Simulation summary

NbMoSe3Te (#156), -1% (0001) biaxial strain by optB88-vdW -> density of states N(E) averaged over approximately EF ± 0.2 eV 0.636 states/eV per atom, strain-induced change in total energy 3.015 meV atom⁻¹, average in-plane stress (σxx + σyy)/2 (tensile > 0) -1.773 GPa
CoPd3Ge2 (#38) by r2SCAN -> density of states N(E) averaged over approximately EF ± 0.2 eV 0.531 states/eV per atom, spin polarization near EF -23.16 %, maximum local spin moment 2.011 μB
PbRuP2 (R3m), at 4 GPa by AM05 -> density of states N(E) averaged over approximately EF ± 0.2 eV 0.658 states/eV per atom, average electron speed at the Fermi level 4.449 10⁵ m/s
fcc titanium by revPBE -> density of states N(E) averaged over approximately EF ± 0.2 eV 1.771 states/eV per atom, average electron speed at the Fermi level 3.249 10⁵ m/s, isotropic shear modulus μ (Hill approximation) 33.48 GPa, Hill-averaged Young's modulus 91.08 GPa, elastic stiffness coefficient c11 126.6 GPa, elastic stiffness coefficient c12 99.60 GPa; vs experiment: Ti (P63/mmc): shear modulus 43.8 GPa (293 K), Young's modulus 103 GPa
RuVO4 (#65), -1% (001) biaxial strain by TPSS -> density of states N(E) averaged over approximately EF ± 0.2 eV 0.575 states/eV per atom
bismuth antimonide (#186) by rSCAN -> density of states N(E) averaged over approximately EF ± 0.2 eV 0.222 states/eV per atom, average electron speed at the Fermi level 3.294 10⁵ m/s, relative energy vs. the R3m polymorph 142.8 meV atom⁻¹
Ba2PdWO6 (#225) by r2SCAN -> density of states N(E) averaged over approximately EF ± 0.2 eV 0.323 states/eV per atom, elastic stiffness coefficient c11 101.3 GPa, elastic stiffness coefficient c12 158.4 GPa, elastic stiffness coefficient c44 55.64 GPa
Cu2Cd2N (#123), external pressure of 6 GPa by AM05 -> density of states N(E) averaged over approximately EF ± 0.2 eV 0.356 states/eV per atom
TiIr2NiSi4 (#6), sheared by +3.38% between the [100] and [010] axes by PBE -> density of states N(E) averaged over approximately EF ± 0.2 eV 0.564 states/eV per atom, strain-induced change in total energy 1.514 meV atom⁻¹, shear stress 0.971 GPa
SnSi4C3Ge2 (R3m), at 4.5 GPa by PBE -> density of states N(E) averaged over approximately EF ± 0.2 eV 0.157 states/eV per atom
WVSi4 (P4/mmm) by r²SCAN+rVV10 -> density of states N(E) averaged over approximately EF ± 0.2 eV 0.284 states/eV per atom
Ag3Cu3Sn2 (Pmm2) by LDA -> density of states N(E) averaged over approximately EF ± 0.2 eV 0.291 states/eV per atom